* baddeleyite (zirconia), point defect Se_{O}, charge +1, spin 1/2, on the O site with 3 Zr at a mean 2.09 Å, about C1 symmetry, nucleus: Se with 2 O at 2.42 to 2.58 Å and 4 Zr at 2.52 to 2.95 Å, part of the defect and with the most spin: DD-PBE0 on HSE06 geometries (remark: this charge is never the stable one; the isotropic part lacks core polarization) ⁷⁷Se isotropic hyperfine constant a_iso -2.58 MHz, anisotropic ⁷⁷Se hyperfine coupling constant b (A∥ = a + 2b) 314 MHz